Calculated properties

the decomposition of chemisorbed or physisorbed CHNH to surface-bound CNH and H on Al/Ir-terminated IrAl(110) was studied in harmonic transition-state theory on optB88-vdW//rev-vdW-DF2 (remark: the same calculation in rev-vdW-DF2 missed its lab check on barriers), where its decadic logarithm of the forward rate coefficient in s⁻¹ at 200 °C equals 2.4, its decadic logarithm of the forward rate coefficient in s⁻¹ at 300 °C equals 4.3, its decadic logarithm of the forward rate coefficient in s⁻¹ at 400 °C equals 5.7 and its log₁₀(k_−1/s⁻¹), reverse step, per site with θ = 1 for each reacting adsorbate, T = 300 °C equals -1.1.
Within HSE06, an O atom (bonded to 4 Al at 1.92 to 1.98 Å; 3.5 Å into the amorphous Al2O3 from the interface) in a stack of a-Al2O3 on (-201)-oriented β-Ga2O3 (remark: one small model of the interface; the glass has partly ordered) is found to have a ground-state O partial charge from intrinsic atomic orbitals of -0.88 e.
platinum silicide (Pt2Si) (space group I4/mmm, #139) (0.2 at.% excess Si) was studied in PBEsol + dilute-defect thermodynamics (remark: the same calculation in r2SCAN missed its lab check on diffusion in compounds), where its effective diffusion activation energy, Pt vacancy mechanism, c direction, 300 °C, including vacancy formation and migration equals 2.22 eV and its effective activation energy of Pt interstitial diffusion along the c axis at 300 °C (formation + migration) equals 4.45 eV.
One He atom in glassy HfSiO4 was studied in rev-vdW-DF2 on r2SCAN+rVV10 geometries (remark: not checked against measurements; a learned potential made the glass), where its energy of solution at the energetically preferred site (w.r.t. the free gas, negative means bound, median of 5 model cells) equals -0.06 eV.
the homogeneous gas reaction in which Ni(CO)3 oxidatively adds H2O to afford NiH(OH)(CO)3 was studied in ωB97X-D3(BJ), where its reaction entropy ΔS_r (298 K, 1 bar) equals -124.8 J/(mol K) and its ΔZPVE from reactants to products equals -0.9 kJ mol⁻¹.
Within HSE06, free-standing 2H-phase WSe2 monolayer with one Se atom replaced by CO (remark: such sites, shapes and spins missed their lab check) is found to have a total spin moment, charge state +1 of 1 μB, a total spin moment, charge state 0 of 0.0 μB, a total spin moment, charge state -1 of 1 μB and a total spin moment, charge state -2 of 0.0 μB.
Within r2SCAN, the Σ61 (650)[001] symmetric tilt grain boundary in diamond-cubic Si (remark: from thin grains and few k-points, so it can be tenths of an eV off; may depend on the cell's size) is found to have a calculated energy gap of 0.63 eV.
Within r2SCAN + a Boltzmann size-effect model, C49 TiSi2 (space group Cmcm, #63) ((011) top surface, current along [100], single crystal with fully diffuse surfaces) (remark: not checked against measurements; its bulk resistivity comes from a calculation that missed its lab check) is found to have a resistivity of a 5 nm wide square wire at 295 K of 42.0 μΩ cm, a resistivity of a 10 nm wide square wire at 295 K of 28.1 μΩ cm and a resistivity of a 20 nm wide square wire at 295 K of 20.9 μΩ cm.
the wet-etch reaction in which aqueous HF2⁻ breaks the Ge-Ge bond of germanium modeled as a GeH(GeH3)2-GeH3 cluster (3 further explicit waters, etchant at 1 mol/L, an alternative to the lowest path found, direct path with no adduct) was studied in PBE0-D3(BJ)/SMD//B3LYP-D4 (remark: this method missed its lab check; rough, as a constrained structure stands in for a saddle; ωB97M-V's barriers for Ge and SiGe are far above those from measured etch rates), where its activation free energy at 25 °C (largest rise from the reactants or any earlier minimum) equals 168.3 kJ mol⁻¹.
an isolated pair of neutral La and Bi atoms (lowest electronic state found, head-on collision, by centre-of-mass energy) was studied in scalar-relativistic LDA (remark: not checked against measurements), where its distance of closest approach at 300 eV equals 1.060 Å, its distance of closest approach at 1000 eV equals 0.793 Å and its distance of closest approach at 3000 eV equals 0.583 Å.
Within RPBE, lithium niobium oxide (LiNbO3) (space group R3c, #161) (LiNbO3-type structure, in tension along [10-1-1], other stresses relaxed) (remark: not checked against measurements) is found to have an engineering tensile strain at peak stress of 6.2 %.
A C atom (bonded to 3 H and O) of intact adsorbed MeOH on clean Ru(0001) (coverage 0.99 per nm²) was studied in r2SCAN on r2SCAN+rVV10 geometries, where its Bader atomic charge q(C) in the electronic ground state equals 0.40 e, its Bader charge of C with the core hole (hole charge included) equals -0.66 e and its ΔN_Bader of the adsorbate (core-hole state minus ground state, overestimates charge transfer) equals 0.42.
Within r2SCAN on r2SCAN+rVV10 geometries, the reaction Si-O + HF → Si-F + H-O of one molecule with one Si-O bond in borophosphosilicate glass (BPSG) with 3 B and 2 P atoms per 14 Si atoms (Si28B6P4O75 cell) (mean over 3 typical bonds) (remark: barely checked against measurements; the glass is a bond-switching model; probably about 0.2 eV too low, to judge by coupled cluster on molecules) is found to have a transition-state energy relative to the gas-phase molecule and pristine glass of 1.07 eV and a reaction barrier measured from the molecule's most stable state beside the bond of 1.28 eV.
Within LC-ωPBE-D3(BJ)/SMD//B3LYP-D4, the aqueous oxidation of the In-P bond of In(OH)2(H2O)-PH2 (a cluster model of InP) by Cl2 (3 further explicit waters, etchant at 1 mol/L, multistep oxidation) (remark: this method missed its lab check; in ωB97M-V/SMD it lies below a neighboring minimum, so is no barrier from that side; includes the metal's uptake of water; the metal may hold too few waters) is found to have a Gibbs energy of the first transition state relative to the separated reactants (P-Cl forms and Cl-Cl breaks, 25 °C) of -3.8 kJ/mol.
the aqueous conversion of [Pb(NO3)(OH)(H2O)2] (roughly square pyramidal, singlet, ligand bound by 2 O) to [Pb(NO3)(OH)] (trigonal pyramidal, singlet, ligand bound by 2 O) (balanced by liquid water; ligand, in any protonation state: nitrate) was studied in ωB97M-V/SMD//B3LYP-D4 with no outer waters (remark: not checked against measurements), where its ΔG⦵ at 25 °C equals -1.5 kJ mol⁻¹.
Ru_6 on TiN(111):NH, with NH in all sites of the next N layer was studied in r2SCAN+rVV10 (remark: an idealized termination; this method missed its lab check; reactions weren't searched for, so a lower one may exist), where its energy of the configuration with broken surface bonds relative to the lowest-energy intact one equals -1.42 eV.